Calculated properties

compound & symmetry & method & remark & electron band mass [m₀] \\
\hline
Al₂Cu₂SeS₃ & C2, monoclinic & HLE17 & - & 0.26 \\
RhSrKH₆ & F-43m, cubic & DFT-LDA & - & 0.59 \\
ScLuO₄ & Cm, monoclinic & HSE & doubtful & 1.47 \\
Al₃P₂As & I-4m2, tetragonal & SCAN+rVV10 & doubtful & 0.32 \\